First-principles data

r2SCAN on r2SCAN+rVV10 geometries run on OH/H-terminated Ge(100)-(2×1) (one of each per dimer, all OH on the same side of the dimer row), surface O atom (bonded to Ge, and to Si of the adsorbate; 0.1 Å above the adsorbate-free surface's top heavy atom) beside the adsorbed product of the step O-H* + SiH2Cl2 → O-SiH2Cl* + HCl, coverage 0.78 × 10¹⁴ cm⁻² (remark: the product may have lower forms) finished: ground-state QTAIM charge of O = -1.45 e, atoms-in-molecules (AIM) charge on O with the core vacancy present and its charge counted = -0.86 e
r2SCAN on r2SCAN+rVV10 geometries run on amorphous Al2O3 with 7.2 F per nm², surface O atom (bonded to O and 3 Al; 3.6 Å below the adsorbate-free surface's top heavy atom) beside reacted F2 (split into 2 × F (on Al)), coverage 0.90 per nm² (remark: one small patch, and a learned potential made the glass; the surface is metastable, as it has a lower form; other products may be lower; less sure, as electrons probably drifted into a level that the hole pulls down) finished: atoms-in-molecules (AIM) charge on O with the core vacancy present and its charge counted = -0.58 e
r2SCAN on r2SCAN+rVV10 geometries run on fluorinated wurtzite ZnO(10-10) (F coverage 11.9 nm⁻²), O atom (bonded to Ru; one of 3 alike) of intact adsorbed RuO4, coverage 0.75 × 10¹⁴ cm⁻² (remark: the surface is metastable, as it has a lower form) finished: ground-state QTAIM charge of O = -0.48 e, difference between the highest and lowest initial-state O 1s shifts of like atoms = 0.28 eV
r2SCAN on r2SCAN+rVV10 geometries run on La2O3(0001) (hexagonal phase, clean surface), surface O atom (bonded to H and 3 La; donating an H bond to O; 0.4 Å above the adsorbate-free surface's top heavy atom) beside reacted HCOOH (split into CHO2 (on La) and H (on O)), coverage 0.83 × 10¹⁴ cm⁻² (remark: other products may be lower; a little less sure, as it converged slowly) finished: atoms-in-molecules (AIM) charge on O with the core vacancy present and its charge counted = -0.86 e
r²SCAN run on m-ZrO2, Sc_Zr-V_O associate, charge -1, on the O site with 4 Zr at 2.15 to 2.27 Å, atom: O with 2 Zr at 2.03 to 2.12 Å and 1 Sc at 2.05 Å, 2.0 Å from the defect (remark: the vacancy's electrons may be shared out unevenly) finished: O Bader charge q (ground state) = -1.29 e, shift in the QTAIM atomic charge of O from its value in the defect-free crystal = 0.01 e
r2SCAN on r2SCAN+rVV10 geometries run on α-cristobalite SiO2(101) with 4.9 single silanols per nm², surface O atom (bonded to H and Si, and to Ru of the adsorbate; level with the adsorbate-free surface's top heavy atom) beside the adsorbed product of the step O-Ru(EtCp)* + O3 → O-Ru(EtCpO3)* (earlier: Ru(EtCp)(dmpd) binds at O-H and loses dmpd as Hdmpd; dmpd = 2,4-dimethylpentadienyl), coverage 0.61 per nm² (remark: the product may have lower forms) finished: ground-state QTAIM charge of O = -1.43 e, atoms-in-molecules (AIM) charge on O with the core vacancy present and its charge counted = -0.93 e
r2SCAN on r2SCAN+rVV10 geometries run on amorphous HfO2 with a surface OH density of 6.7 nm⁻², surface O atom (bonded to H and Hf, and to In of the adsorbate; 2.1 Å below the adsorbate-free surface's top heavy atom; one of 2 alike) beside intact adsorbed InCl3, coverage 0.84 × 10¹⁴ cm⁻² (remark: one small patch, and a learned potential made the glass) finished: ground-state QTAIM charge of O = -1.31 e, atoms-in-molecules (AIM) charge on O with the core vacancy present and its charge counted = -0.81 e, difference between the highest and lowest initial-state O 1s shifts of like atoms = 0.22 eV
r2SCAN on r2SCAN+rVV10 geometries run on bare β-Ga2O3 (010) surface, surface O atom (bonded to 2 Ga, and to Al of the adsorbate; 0.4 Å above the adsorbate-free surface's top heavy atom) beside reacted AlMe3 (split into C2H6Al (on Ga and O) and CH3 (on Ga)), coverage 0.73 × 10¹⁴ cm⁻² (remark: the surface is metastable, as it has a lower form; other products may be lower) finished: ground-state QTAIM charge of O = -1.41 e, atoms-in-molecules (AIM) charge on O with the core vacancy present and its charge counted = -0.85 e
r2SCAN on r2SCAN+rVV10 geometries run on bare NiSi(010), in the setting Pnma, whose b is the shortest axis, O atom (bonded to H and C, and to Si of the surface) of intact adsorbed tBuOH, coverage 0.89 per nm² (remark: the thin slab distorts; the surface is metastable, as it has a lower form) finished: ground-state QTAIM charge of O = -1.33 e, atoms-in-molecules (AIM) charge on O with the core vacancy present and its charge counted = -0.86 e, Bader electron gain ΔN of the adsorbate in response to core ionization (overestimates the transferred charge) = 0.45
r²SCAN run on bromellite (BeO), B_Be-V_O associate, charge state +1 finished: 3-atom average of the O net atomic charge (Bader) at 2.0 Å from the defect center = -1.70 e, 3-atom average of the Be net atomic charge (Bader) at 2.1 Å from the defect center = 1.68 e, 6-atom average of the O net atomic charge (Bader) at 2.8 Å from the defect center = -1.73 e, 3-atom average of the O net atomic charge (Bader) at 3.3 Å from the defect center = -1.74 e, 2-atom average of the Be net atomic charge (Bader) at 3.4 Å from the defect center = 1.72 e
r²SCAN run on argutite (GeO2), vanadium dopant on a germanium site, charge +1, atom: O with 1 V at 1.85 Å and 2 Ge at 1.92 to 1.95 Å, 1.9 Å from the defect finished: O Bader charge q (ground state) = -1.16 e, shift in the QTAIM atomic charge of O from its value in the defect-free crystal = 0.13 e
r²SCAN run on ordered Hf0.5Zr0.5O2 (space group Pc), F_O-La_Hf associate, polar orthorhombic polymorph, (001) planes occupied alternately by hafnium and zirconium, defect of net charge 0 at the oxygen position 2.04 to 2.13 Å from 2 Hf and 2.17 Å from 1 Zr finished: Bader effective charge of an individual O atom at a distance of 3.9 Å from the defect center = -1.32 e, 2-atom average of the O net atomic charge (Bader) at 4.9 Å from the defect center = -1.33 e
r²SCAN run on c-In2O3, Ga_In-V_In associate, charge state -1, at the In site coordinated by 6 O at 2.13–2.23 Å finished: Bader effective charge of an individual O atom at a distance of 3.1 Å from the defect center = -0.71 e, Bader effective charge of an individual O atom at a distance of 3.2 Å from the defect center = -1.25 e, Bader effective charge of an individual O atom at a distance of 3.5 Å from the defect center = -1.31 e, Bader effective charge of an individual O atom at a distance of 4.0 Å from the defect center = -1.25 e, Bader effective charge of an individual In atom at a distance of 4.3 Å from the defect center = 1.93 e, Bader effective charge of an individual In atom at a distance of 4.4 Å from the defect center = 1.94 e
r2SCAN on r2SCAN+rVV10 geometries run on bare Co(0001) surface, O atom (in ClMoO2; bonded to Mo, and to Co of the surface) of the adsorbed product of the step MoO2Cl2 → MoO2Cl* + Cl*, coverage 1.19 × 10¹⁴ cm⁻² (remark: the product may have lower forms) finished: ground-state QTAIM charge of O = -0.91 e, atoms-in-molecules (AIM) charge on O with the core vacancy present and its charge counted = -0.65 e, Bader electron gain ΔN of the adsorbate in response to core ionization (overestimates the transferred charge) = 0.85
r2SCAN on r2SCAN+rVV10 geometries run on Si0.5Ge0.5(100)(2×1) surface with one chlorine atom bonded to each end of every dimer, O atom (bonded to O, and to Si of the surface; O-O 1.51 Å, O-surface Si 1.66 Å) of intact adsorbed O2, coverage 0.82 × 10¹⁴ cm⁻² (remark: one random arrangement of the alloy; at best metastable, as a reacted form is lower; a bond of the surface opens; less sure, as electrons probably drifted into a level that the hole pulls down) finished: atoms-in-molecules (AIM) charge on O with the core vacancy present and its charge counted = -0.59 e, Bader electron gain ΔN of the adsorbate in response to core ionization (overestimates the transferred charge) = 0.66
r²SCAN run on rutile TiO2 (space group P42/mnm), Hg_Ti defect, charge state -2 finished: 2-atom average of the O net atomic charge (Bader) at 2.1 Å from the defect center = -1.08 e, 4-atom average of the O net atomic charge (Bader) at 2.3 Å from the defect center = -1.09 e, 2-atom average of the Ti net atomic charge (Bader) at 3.0 Å from the defect center = 2.31 e, Bader effective charge of an individual O atom at a distance of 3.4 Å from the defect center = -1.19 e, 3-atom average of the O net atomic charge (Bader) at 3.5 Å from the defect center = -1.18 e, 4-atom average of the Ti net atomic charge (Bader) at 3.6 Å from the defect center = 2.31 e
r²SCAN run on MIM structure with a monoclinic HfO2(010) dielectric, TiN(001) electrodes and 3.7 × 10¹⁴ cm⁻² of excess O, O atom (bonded to 1 Si at 1.69 Å and 3 Hf at 2.22 to 2.46 Å; bonded to the added Si; 4.3 Å into the monoclinic HfO2(010) from the electrode's outer plane) at Si on Hf's site (3.6 Å into the monoclinic HfO2(010) from the electrode's outer plane) in a stack (remark: one small model of the interface; includes a wider rearrangement of the stack) finished: ground-state QTAIM charge of O = -1.55 e, on-site electron population difference, core-hole state minus ground state, in bands within ~1 eV of EF = 0.00
r2SCAN on r2SCAN+rVV10 geometries run on W(110), with half a layer of O in threefold hollows (2×1), surface O atom (bonded to 2 W, and to Mo of the adsorbate; 0.4 Å above the adsorbate-free surface's top heavy atom) beside reacted MoF6 (split into F5Mo (on O and W) and F (on W)), coverage 0.88 per nm² (remark: other products may be lower) finished: ground-state QTAIM charge of O = -1.12 e, atoms-in-molecules (AIM) charge on O with the core vacancy present and its charge counted = -0.77 e
r²SCAN run on tetragonal HfSiO4 (space group I41/amd), Ti_Hf-H_i associate, charge state +1 finished: Bader effective charge of an individual O atom at a distance of 3.5 Å from the defect center = -1.48 e, Bader effective charge of an individual Si atom at a distance of 3.7 Å from the defect center = 3.19 e, Bader effective charge of an individual O atom at a distance of 3.7 Å from the defect center = -1.49 e
r²SCAN run on cubic Y2O3, Hf_Y-Si_Y associate, charge state 0, at the Y site coordinated by 6 O at 2.25–2.33 Å finished: Bader effective charge of an individual O atom at a distance of 2.0 Å from the defect center = -1.39 e, 2-atom average of the O net atomic charge (Bader) at 2.1 Å from the defect center = -1.59 e, Bader effective charge of an individual O atom at a distance of 2.2 Å from the defect center = -1.38 e, Bader effective charge of an individual O atom at a distance of 2.6 Å from the defect center = -1.59 e, Bader effective charge of an individual O atom at a distance of 3.0 Å from the defect center = -1.42 e, Bader effective charge of an individual Y atom at a distance of 3.1 Å from the defect center = 2.22 e
r²SCAN run on single O atom inserted into amorphous WN, individual cell, minimum-energy site, local environment: W at 1.96, 1.99, 2.02 Å (remark: a most stable site has a host atom moved to another place, and a lower one may have been missed; a learned potential made the glass) finished: Bader charge on O = -1.14 e, approximate volume change per added O atom = 3.2 Å³, greatest distance moved by a host atom (one of the nitrogen atoms) = 2.61 angstrom
r2SCAN on r2SCAN+rVV10 geometries run on amorphous Ta2O5 with 4.7 OH per nm², surface O atom (bonded to H and Ta, and to Al of the adsorbate; 1.0 Å below the adsorbate-free surface's top heavy atom) beside the adsorbed product of the step O-H* + AlMe2(OiPr) → O-AlMe(OiPr)* + CH4, coverage 0.79 per nm² (remark: one small patch, and a learned potential made the glass; the surface is metastable, as it has a lower form; the product may have lower forms) finished: ground-state QTAIM charge of O = -1.42 e, atoms-in-molecules (AIM) charge on O with the core vacancy present and its charge counted = -1.01 e
r2SCAN on r2SCAN+rVV10 geometries run on OH-terminated MgO(111) with a bridging OH density of 13.1 nm⁻², surface O atom (bonded to H and 3 Mg, and to Ti of the adsorbate; 0.2 Å above the adsorbate-free surface's top heavy atom; one of 2 alike) beside the adsorbed product of the step O-H* + TiCl4 → O-TiCl3* + HCl, coverage 1.09 × 10¹⁴ cm⁻² (remark: the product may have lower forms) finished: ground-state QTAIM charge of O = -1.42 e, atoms-in-molecules (AIM) charge on O with the core vacancy present and its charge counted = -0.91 e
r²SCAN run on rhombohedral LaAlO3, Sr_La-H_i associate, charge state 0 finished: Bader effective charge of an individual O atom at a distance of 1.8 Å from the defect center = -1.49 e, Bader effective charge of an individual O atom at a distance of 1.9 Å from the defect center = -1.56 e, Bader effective charge of an individual O atom at a distance of 2.3 Å from the defect center = -1.57 e, Bader effective charge of an individual O atom at a distance of 2.6 Å from the defect center = -1.56 e, Bader effective charge of an individual Al atom at a distance of 2.6 Å from the defect center = 2.51 e, Bader effective charge of an individual Al atom at a distance of 2.7 Å from the defect center = 2.52 e
r2SCAN on r2SCAN+rVV10 geometries run on bare Cu(100) surface, O atom (bonded to 4 Cu of the surface) of adsorbed atomic O, coverage 0.99 × 10¹⁴ cm⁻² finished: ground-state QTAIM charge of O = -1.06 e, atoms-in-molecules (AIM) charge on O with the core vacancy present and its charge counted = -0.76 e, Bader electron gain ΔN of the adsorbate in response to core ionization (overestimates the transferred charge) = 0.70
r²SCAN run on single O atom inserted into amorphous Cu50Ta50, in one cell, at the highest saddle of the easiest endless path, with nearby atoms Ta 2.00, Ta 2.01, Ta 2.04, Ta 2.13 Å away (remark: a learned potential made the glass) finished: Bader charge on O = -1.33 e, approximate volume change per added O atom = 7.5 Å³, greatest distance moved by a host atom (one of the tantalum atoms) = 0.50 angstrom
r2SCAN on r2SCAN+rVV10 geometries run on OH/H-terminated Si(100)-(2×1) (one of each per dimer, all OH on the same side of the dimer row), O atom (in a molecule with no bond to the surface; bonded to C; accepting 2 H bonds from O) of intact adsorbed acetone, coverage 0.85 × 10¹⁴ cm⁻² (remark: the surface is metastable, as it has a lower form; at best metastable, as a reacted form is lower; less sure, as electrons probably drifted into a level that the hole pulls down; a charge-transfer final state, so the main line may lie higher) finished: atoms-in-molecules (AIM) charge on O with the core vacancy present and its charge counted = -0.73 e, Bader electron gain ΔN of the adsorbate in response to core ionization (overestimates the transferred charge) = 0.46